Computed values

crystal  symmetry  system  theory  density of states within about 0.2 eV of the Fermi energy [states/eV per atom]
titanium palladium nickel silicide (Ti₂PdNiSi₄)  Pm  with the lattice vectors of Hf₂PdNiSi₄  DFT-r2SCAN  0.586